DFT results

One Kr atom in amorphous Si₃₆O₇₅H₆ cell representing SiO₂ with one OH per six silicon atoms (bottleneck site of one supercell, within a ring formed by 10 Si and 10 O atoms, centred 0.55 Å from the closest atom of the undistorted network, shortest contact Kr···H = 2.52 Å) was studied in rev-vdW-DF2 on r2SCAN+rVV10 geometries (remark: not checked against measurements; the glass is a bond-switching model), where its permeation barrier (highest point on the lowest-barrier path through the glass, relative to the free gas) equals 2.23 eV and its Ea for diffusion (highest transition state on the easiest route through the glass vs. the most stable site) equals 2.50 eV.
Within PBE0-D3(BJ) on r2SCAN+rVV10 geometries, one He atom in carbon-doped oxide (SiCOH) with two CH3 for every three Si (amorphous Si₂₇C₁₈O₄₅H₅₄ model) (closest guest–host pair He···H at 2.47 Å, in one cell's bottleneck centred 2.15 Å from the nearest atom of the glass without the guest) (remark: not checked against measurements; the glass is a bond-switching model; the gas only turns or shifts at the saddle; a lower path may be missing) is found to have a permeation barrier (highest point on the lowest-barrier path through the glass, relative to the free gas) of 0.04 eV and an Ea for diffusion (highest transition state on the easiest route through the glass vs. the most stable site) of 0.09 eV.
One Xe atom in Si₄₆N₃₂C₂₆H₂₈ model of a-SiCN:H at 21 at% H (at the bottleneck in one glass model, encircled by 11 Si, 5 C and 6 N atoms, centred 1.83 Å from the closest atom of the undistorted host, tightest contact 2.49 Å from guest Xe to host H) was studied in PBE0-D3(BJ) on r2SCAN+rVV10 geometries (remark: not checked against measurements; the glass is a bond-switching model), where its permeation barrier (highest point on the lowest-barrier path through the glass, relative to the free gas) equals 1.36 eV.
One triplet O2 molecule in phosphosilicate glass (PSG) with P:Si = 1:8 (Si₃₂P₄O₇₄ model) (at the bottleneck of one cell, ring of 6 Si, 1 P and 7 O atoms, centered 1.99 Å from the nearest atom of the unperturbed glass, shortest contact O–O 2.48 Å) was studied in rev-vdW-DF2 on r2SCAN+rVV10 geometries (remark: not checked against measurements; the glass is a bond-switching model; the search can miss sites where the gas takes an electron or reacts), where its permeation barrier (highest point on the lowest-barrier path through the glass, relative to the free gas) equals 0.90 eV and its Ea for diffusion (highest transition state on the easiest route through the glass vs. the most stable site) equals 1.16 eV.